DFT results

| crystal | symmetry | case | theory | remark | result | expt. |
|---|---|---|---|---|---|---|
| Al6 Ga1 N8 Sc1 | Pm | neutral nitrogen vacancy defect (Vac_N) (site 4 of 8), 32-atom cell, from the pure elements | r2SCAN+rVV10 | - | formation energy 4.94 eV | - |
| As1 Se1 Ta1 | Immm | - | HSE06 | - | volume 18.6 A^3/atom | - |
| thortveitite-type In2Ge2O7 | C2/m | B substituting for Ge, 1 in 6 | PBEsol | - | ΔE_sub 0.76 eV | - |
| As4 Rh6 Sc1 | P-6m2 | neutral arsenic vacancy defect (Vac_As) (9-fold site), 33-atom cell | SCAN | doubtful: the average over energy may be far from the value at the Fermi level itself, and can even change the other way | electronic density of states near the Fermi level (within about 0.4 eV) 0.491 states/eV per atom | - |
| La3 Pt8 Y1 | Cm | silver-on-platinum substitution (Ag_Pt) (site 1 of 4), 1 in 24 | PET-OMat-S (machine-learned potential) | - | ΔE_sub 1.46 eV | - |
| B4 Fe1 Nb1 | P6/mmm | neutral oxygen interstitial (O_i), 24-atom cell, from the pure elements | HSE06 | doubtful: it includes the strain energy of another functional's geometry | formation energy 4.17 eV | - |
| In3 La3 Pt2 Rh1 | P31m | tin-on-indium substitution (Sn_In), 1 in 9 | HSE06 | - | electronic density of states near the Fermi level (within about 0.4 eV) 0.563 states/eV per atom | - |
| Al1 Ta1 (10-10) surface | P6_3/mmc | 12.6 Å film | TM | - | calculated band gap 0.00 eV | bulk Al1 Ta1 (phase not stated): band gap 0 eV (metallic, no gap) |
| La2 O6 Sc1 Y1 | Pm | strontium-on-lanthanum substitution (Sr_La) (site 2 of 2), 1 in 8 | MS1 | - | total spin moment per cell 1 μ_B; max. atomic spin moment ms 0.109 μ_B | - |
| N2 Nb1 Ta1 | P321 | neutral tantalum-on-niobium antisite defect (Ta_Nb) (6-fold site), 36-atom cell, from the pure elements | HSE06 | doubtful: it includes the strain energy of another functional's geometry | formation energy -0.05 eV | - |
| CaFeSbO5 | C2/c | - | DSH | - | calculated width of the largest electronic gap close to EF 5.745 eV; calculated E_LUMO − E_HOMO 5.745 eV; max. atomic spin moment ms 4.210 μ_B | - |
| Ag1 Al1 Cd2 Se4 (100) surface | I-42m | 12.0 Å film | r2SCAN+D3(BJ)-ATM | - | EA 4.85 eV | - |
| As1 Cu1 Li2 | Cmcm | - | PBEsol | - | density 4.069 g cm⁻³; mean distance to the closest neighbouring atom 2.487 Å; lattice constant a 7.655 Å; unit-cell parameter b 6.630 Å; cell length c 4.900 Å; Li–neighbour distance averaged over the 15 closest atoms 2.986 Å | - |
| Ba2AuSb | Fm-3m | (110) surface, 14.3 Å film | r2SCAN+D3(BJ) | - | surface energy γ 0.63 J m-2 | - |
| tetragonal zircon BiVO4 | - | hafnium-on-bismuth substitution (Hf_Bi), 1 in 6 | HSE06 | doubtful: it includes the strain energy of another functional's geometry | ΔE_sub -4.96 eV | - |
| As2 Ca1 Pd1 | Cmcm | - | MS-B86bl | - | electronic density of states near the Fermi level (within about 0.2 eV) 0.335 states/eV per atom | - |
| B2 Ba2 Ca1 S6 (100) surface | C2/m | 14.9 Å film | LDA | - | calculated band gap 1.86 eV | - |
| Cu2 Hf3 Pt1 Zn3 | P31m | - | HSE06 | - | electronic density of states near the Fermi level (within about 0.4 eV) 0.553 states/eV per atom | - |
| MgHg2Se2S | P1 | - | N12 | doubtful: the gap is so narrow that the bands may be inverted | direction-averaged hole mass mh (harmonic mean) 0.122 mₑ | - |
| CsK2At3 | P-3m1 | (10-10) surface, 4.5 Å film | PBEsol | - | surface energy γ 0.18 J m-2 | - |
| O3 W1 | P4/nmm | gold-on-tungsten substitution (Au_W), 1 in 8 | LAK | doubtful: it includes the strain energy of another functional's geometry | ΔE_sub 13.56 eV | - |
| C1 Ca1 N1 Ni1 (100) surface | P4/nmm | 8.6 Å film | LDA | - | electronic density of states near the Fermi level (within about 0.2 eV) 0.420 states/eV per atom | - |
| Ta4 Ti1 | R-3m | niobium-on-titanium substitution (Nb_Ti), 1 in 7 | PBEsol | - | electronic density of states near the Fermi level (within about 0.4 eV) 1.460 states/eV per atom | - |
| Au1 Mg1 Zn2 (100) surface | I4/mmm | 4.0 Å film | PBEsol | doubtful | E_vac − EF 3.78 eV | - |